Computed values

compound & functional & formation enthalpy [eV/atom] \\
\hline
orthorhombic I & r2SCAN+D3 & 0.00 \\